Calculated properties

Crystal	Space group	Method	Result
RbCeON	R3m, #160	hybrid DFT (HSE06)	calculated minimum direct band gap 3.21 eV; calculated SOC-corrected band gap 3.06 eV; calculated direct band gap with SOC 3.06 eV
Sr₂YCu₂AlO₇	Ima2, #46	r2SCAN shifted to the HSE06 gap	refractive index n along [100] at λ = 589 nm 1.88; refractive index along the b axis at 589 nm 2.36; refractive index n in the crystallographic c direction at λ = 589 nm 2.33
Ba3Ag2P4	C2/m	r2SCAN+rVV10	ρλ along the worst axis 93.7 ×10⁻¹⁶ Ω m²
Ta6FeGa	Pm-3	DFT (r2SCAN)	Ta–Ta nearest-neighbor distance 2.52 Å; nearest-neighbour bond length d(Ta–Fe) 2.85 Å; nearest-neighbour bond length d(Ta–Ga) 2.87 Å
Fr₂KAmF₆	Fm3̄m, #225	DFT (r2SCAN)	main component Vzz of the EFG tensor at F 0.63 ×10²¹ V/m²; F quadrupolar asymmetry parameter ηQ 0.27
SrPdP	P2₁3, #198	DFT (r2SCAN)	nearest-neighbour bond length d(Pd–P) 2.34 Å; nearest-neighbour bond length d(Sr–P) 3.11 Å
CaFeB₄	Pbam, #55	DFT (r2SCAN)	Ca 3d PDOS at EF (states/eV/Ca atom) 0.007; Fe 3d PDOS at EF (states/eV/Fe atom) 0.057; B 2p PDOS at EF (states/eV/B atom) 0.012
LiYMgCl₆	P3̄1c, #163	DFT (r2SCAN)	ΔHf -2.33 eV per atom